AuCu3 on GaN(0001) / r2SCAN / γ_int: 1.57 J/m²
Te(10-10) [P3121]/HfS2(0001) [P-3m1] heterojunction / r²SCAN+rVV10 with HSE06 band edges / valence band lineup (film measured from the substrate): 1.79 eV / conduction band lineup (film measured from the substrate): 0.36 eV